First-principles data

TASK on r²SCAN geometries gives SiGe (F-43m) with V replacing 3.12% of the Si atoms (7.3×10²⁰ cm⁻³) (atomically ordered alloy, neutral dopants on a regular lattice, r2SCAN cell of the dopant-free crystal, SOC off) (remark: not checked against measurements) a Fermi level below the valence band edge (undoped host with as many holes in rigid bands) of 0.329 eV and a density of states at the Fermi level (undoped host with as many holes in rigid bands) of 3.6e+21 per eV per cm³. LAK on r²SCAN geometries predicts that BN in the cubic F-43m structure with 1.56% of the B atoms replaced by Be (1.3×10²¹ cm⁻³) (regularly spaced neutral dopants, constrained to the pristine r2SCAN cell, no SO coupling) (remark: not checked against measurements) has a Fermi level below the valence band edge of 0.188 eV and a Fermi level below the conduction band edge of 5.671 eV. HSE06 on r²SCAN geometries gives F-43m GaP with [Si_P] = 1.5×10²¹ cm⁻³ (6.25% of P sites) (regularly spaced neutral dopants, constrained to the pristine r2SCAN cell, no SO coupling) (remark: not checked against measurements) a Fermi level below the valence band edge of 0.288 eV and a Fermi level below the conduction band edge of 2.321 eV. TASK on r²SCAN+rVV10 geometries gives Se-site-doped 2H-MoSe₂ (P63/mmc) with an atomic ratio Sb/(Se + Sb) of 1% (3.2×10²⁰ cm⁻³) (layered bulk, periodic dopants (q = 0), undoped r2SCAN+rVV10 cell, w/o SOC) (remark: not checked against measurements) a Fermi level below the valence band edge (undoped host with as many holes in rigid bands) of 0.190 eV and a density of states at the Fermi level (undoped host with as many holes in rigid bands) of 2.6e+21 per eV per cm³. HSE06 on r²SCAN geometries gives BAs:Zn (F-43m, N_Zn = 5.7×10²⁰ cm⁻³, 1.56% of B sites) (regularly spaced neutral dopants, constrained to the pristine r2SCAN cell, no SO coupling) (remark: not checked against measurements) a Fermi level below the valence band edge (undoped host with as many holes in jellium) of 0.253 eV. r²SCAN predicts that BP:Ge (F-43m, N_Ge = 6.7×10²⁰ cm⁻³, 1.56% of P sites) (regularly spaced neutral dopants, constrained to the pristine r2SCAN cell, no SO coupling) (remark: not checked against measurements) has a Fermi level below the valence band edge (undoped host with as many holes in rigid bands) of 0.229 eV and a density of states at the Fermi level (undoped host with as many holes in rigid bands) of 4.5e+21 per eV per cm³. LAK on r²SCAN geometries predicts that GaP:C (F-43m, N_C = 7.7×10²⁰ cm⁻³, 3.12% of P sites) (regularly spaced neutral dopants, constrained to the pristine r2SCAN cell, no SO coupling) (remark: not checked against measurements) has a Fermi level below the valence band edge (undoped host with as many holes in rigid bands) of 0.208 eV and a density of states at the Fermi level (undoped host with as many holes in rigid bands) of 5.7e+21 per eV per cm³. LAK on r²SCAN geometries gives CdTe (F-43m) with Li on 6.25% of the Cd sites (9.0×10²⁰ cm⁻³) (periodic array of neutral dopants, at the undoped r2SCAN+rVV10 lattice, no spin-orbit coupling) (remark: not checked against measurements) a Fermi level below the valence band edge of 0.185 eV and a Fermi level below the conduction band edge of 1.723 eV. LAK on r²SCAN geometries predicts that InAlP2 (P-4m2) with Mg on 6.25% of the In sites (6.8×10²⁰ cm⁻³) (ordered alloy, periodic array of neutral dopants, at the undoped r2SCAN lattice, no spin-orbit coupling) (remark: not checked against measurements) has a Fermi level below the valence band edge (undoped host with as many holes in rigid bands) of 0.201 eV and a density of states at the Fermi level (undoped host with as many holes in rigid bands) of 7e+21 per eV per cm³. LAK on r²SCAN geometries predicts that CdTe:P (F-43m, N_P = 4.5×10²⁰ cm⁻³, 3.12% of Te sites) (periodically repeated neutral impurity, at the pure host's r2SCAN+rVV10 lattice constants, SOC not included) (remark: not checked against measurements) has a Fermi level below the valence band edge (undoped host with as many holes in rigid bands) of 0.126 eV and a density of states at the Fermi level (undoped host with as many holes in rigid bands) of 5.5e+21 per eV per cm³. HSE06 on r²SCAN geometries predicts that F-43m InAs with [Ca_In] = 1.1×10²¹ cm⁻³ (6.25% of In sites) (periodically repeated neutral impurity, at the pure host's r2SCAN+rVV10 lattice constants, SOC not included) (remark: not checked against measurements) has a Fermi level below the valence band edge (undoped host with as many holes in jellium) of 0.299 eV. TASK on r²SCAN geometries predicts that GaSb (F-43m) with Mg on 6.25% of the Ga sites (1.1×10²¹ cm⁻³) (periodic array of neutral dopants, at the undoped r2SCAN+rVV10 lattice, no spin-orbit coupling) (remark: not checked against measurements) has a Fermi level below the valence band edge (undoped host with as many holes in jellium) of 0.413 eV. LAK on r²SCAN geometries gives GaP:Zn (F-43m, N_Zn = 3.9×10²⁰ cm⁻³, 1.56% of Ga sites) (regularly spaced neutral dopants, constrained to the pristine r2SCAN cell, no SO coupling) (remark: not checked against measurements) a Fermi level below the valence band edge (undoped host with as many holes in jellium) of 0.131 eV. r²SCAN predicts that GaSb:Mg (F-43m, N_Mg = 5.5×10²⁰ cm⁻³, 3.12% of Ga sites) (periodically repeated neutral impurity, at the pure host's r2SCAN+rVV10 lattice constants, SOC not included) (remark: not checked against measurements) has a Fermi level below the valence band edge (undoped host with as many holes in rigid bands) of 0.254 eV and a density of states at the Fermi level (undoped host with as many holes in rigid bands) of 3.4e+21 per eV per cm³. HSE06 on r²SCAN geometries gives InP:Ca (F-43m, N_Ca = 6.1×10²⁰ cm⁻³, 3.12% of In sites) (periodically repeated neutral impurity, at the pure host's r2SCAN+rVV10 lattice constants, SOC not included) (remark: not checked against measurements) a Fermi level below the valence band edge (undoped host with as many holes in jellium) of 0.185 eV. HSE06 on r²SCAN geometries predicts that F-43m BAs with [Be_B] = 2.3×10²¹ cm⁻³ (6.25% of B sites) (regularly spaced neutral dopants, constrained to the pristine r2SCAN cell, no SO coupling) (remark: not checked against measurements) has a Fermi level below the valence band edge (undoped host with as many holes in rigid bands) of 0.592 eV and a density of states at the Fermi level (undoped host with as many holes in rigid bands) of 6.4e+21 per eV per cm³. r²SCAN gives ZnTe:P (F-43m, N_P = 2.8×10²⁰ cm⁻³, 1.56% of Te sites) (periodically repeated neutral impurity, at the pure host's r2SCAN+rVV10 lattice constants, SOC not included) (remark: not checked against measurements) a Fermi level below the valence band edge (undoped host with as many holes in rigid bands) of 0.102 eV and a density of states at the Fermi level (undoped host with as many holes in rigid bands) of 4.2e+21 per eV per cm³. TASK on r²SCAN geometries gives SiGe:Zn (F-43m, N_Zn = 3.7×10²⁰ cm⁻³, 1.56% of Ge sites) (atomically ordered alloy, neutral dopants on a regular lattice, r2SCAN cell of the dopant-free crystal, SOC off) (remark: not checked against measurements) a Fermi level below the valence band edge (undoped host with as many holes in jellium) of 0.329 eV. HSE06 on r²SCAN geometries predicts that AlSb (F-43m) with C on 6.25% of the Sb sites (1.1×10²¹ cm⁻³) (periodic array of neutral dopants, at the undoped r2SCAN+rVV10 lattice, no spin-orbit coupling) (remark: not checked against measurements) has a Fermi level below the valence band edge (undoped host with as many holes in rigid bands) of 0.277 eV and a density of states at the Fermi level (undoped host with as many holes in rigid bands) of 6.1e+21 per eV per cm³. r²SCAN gives F-43m AlP with [Cd_Al] = 1.5×10²¹ cm⁻³ (6.25% of Al sites) (regularly spaced neutral dopants, constrained to the pristine r2SCAN cell, no SO coupling) (remark: not checked against measurements) a Fermi level below the valence band edge (undoped host with as many holes in jellium) of 0.206 eV. r²SCAN on r²SCAN+rVV10 geometries predicts that Mo-site-doped 2H-MoTe₂ (P63/mmc) with an atomic ratio Nb/(Mo + Nb) of 4.17% (5.4×10²⁰ cm⁻³) (layered bulk, periodic dopants (q = 0), undoped r2SCAN+rVV10 cell, w/o SOC) (remark: not checked against measurements; the sampled k-points may miss some valleys) has a Fermi level below the valence band edge of 0.122 eV and a Fermi level below the conduction band edge of 0.978 eV. HSE06 on r²SCAN geometries gives thallium-doped Si₃Ge (P-4m2) containing 7.5×10²⁰ cm⁻³ of substitutional Tl_Si (2.08% of that sublattice) (ordered alloy, periodic neutral dopants, site beside 2 Si and 2 Ge, undoped r2SCAN lattice, site symmetry mm2, no SOC) (remark: not checked against measurements; another form is close in energy, and other methods may prefer it) a Fermi level below the valence band edge (undoped host with as many holes in rigid bands) of 0.277 eV and a density of states at the Fermi level (undoped host with as many holes in rigid bands) of 4.4e+21 per eV per cm³. HSE06 on r²SCAN geometries gives zinc-doped GaAlAs₂ (P-4m2) containing 6.8×10²⁰ cm⁻³ of substitutional Zn_Al (6.25% of that sublattice) (atomically ordered alloy, neutral dopants on a regular lattice, r2SCAN cell of the dopant-free crystal, SOC off) (remark: not checked against measurements) a Fermi level below the valence band edge of 0.193 eV and a Fermi level below the conduction band edge of 1.937 eV. HSE06 on r²SCAN geometries predicts that BN in the cubic F-43m structure with 6.25% of the B atoms replaced by Mg (5.3×10²¹ cm⁻³) (regularly spaced neutral dopants, constrained to the pristine r2SCAN cell, no SO coupling) (remark: not checked against measurements) has a Fermi level below the valence band edge (undoped host with as many holes in jellium) of 0.564 eV.